Simulation summary

Within HSE06, MnO (space group Pbca) is found to have a theoretical bandgap of 1.80 eV. Experimentally, MnO (Fm-3m) has a band gap of 3.7 eV.

Within PBEsol, AgIO3 (space group P212121) is found to have a formation energy of -0.28 eV per atom. In experiments on AgIO3 (Pca21), the formation enthalpy is -40.9 kcal/mol, or -0.355 eV/atom (298 K).

Within r2SCAN+rVV10, AgNO (space group C2/m, #12) is found to have a formation energy of 0.08 eV per atom. Experimentally, Ag2N2O2 (phase not stated) has a formation enthalpy of 85.81 kJ/mol.

Within r2SCAN, PaIrIn (space group Pnma, #62) (no spin) is found to have a modulus of elasticity in shear of 28 GPa and a tensile modulus of 77 GPa.

Within r2SCAN, LuB3O6 (space group C2, #5) is found to have a modulus of elasticity in shear of 25 GPa and a tensile modulus of 67 GPa.

Li3YO3 (space group Pm-3m, #221) was studied in HSE06, where its theoretical minimum direct band gap equals 3.41 eV.

Within r2SCAN, SrTcO3 (space group Pnma, #62) is found to have a formation energy of -2.43 eV per atom.

Within PBE, La2Mg2Pd9Al6 (space group R-3m, #166) is found to have a net magnetic moment μ of 0.00 μB per atom.

Within the RPA on formation and cohesion (on PBE's orbitals), fluorite-type scandium dihydride is found to have a random-phase-approximation (RPA) formation energy of -0.68 eV per atom and an atomisation energy per atom within the random phase approximation (RPA) of 3.46 eV per atom. Experimentally, it has a formation enthalpy of -200.4 kJ/mol (CaF2 type, 298 K).

lanthanum tantalate (space group P2/c, #13) was studied in HSE06, where its net magnetic moment μ equals 0.00 μB per atom.

SrYbSb (space group I4/mmm) was studied in r2SCAN, where its formation energy equals -1.09 eV per atom.

Rb2LiBiF6 (space group Fm-3m, #225) was studied in r2SCAN, where its cell volume per atom equals 16.3 Å^3/atom.

Within PBE, calcium magnesium silicide (space group P4/nmm, #129) is found to have a net magnetic moment μ of 0.00 μB per atom.

LaZrBO5 (space group C2/c, #15) was studied in PBE, where its formation energy equals -3.04 eV per atom.

Within r2SCAN, HfFe2Be (space group I4/mmm, #139) is found to have a formation energy of 0.18 eV per atom.

Within r2SCAN, Ca2Re2Si2B (space group I4/mmm, #139) is found to have a mass density of 6.68 g/cm^3, an E_coh of 5.35 eV per atom and a DOS at the Fermi level of 0.45 per eV per atom.

Ca2Cu2ZnSi3 (space group Amm2, #38) was studied in r2SCAN, where its theoretical bandgap equals 0.00 eV.

AgAlSi2S6 (space group I-42d, #122) was studied in PBE, where its net magnetic moment μ equals 0.00 μB per atom.

Within r2SCANh, iron germanium sulfide (space group I-42m, #121) is found to have a theoretical minimum direct band gap of 2.29 eV and a mass density of 3.23 g/cm^3. Experimentally, Fe2GeS4 (Pnma) has a band gap of 1.36 eV (direct).

KAg2NbS4 (space group I-42m, #121) was studied in HSE06, where its theoretical bandgap equals 1.10 eV.

LaAuAs2 (space group Pnma, #62) was studied in r2SCAN, where its cell volume per atom equals 22.8 Å^3/atom.

LiTl2 (space group P63/mcm) (no spin) was studied in r2SCAN, where its cell volume per atom equals 25.6 Å^3/atom.

Hf2Fe3Co3B4 (space group P6/mmm, #191) was studied in r2SCAN, where its cell volume per atom equals 10.3 Å^3/atom.

Within PBE, lead fluoride sulfate (space group C2/c, #15) is found to have a net magnetic moment μ of 0.00 μB per atom.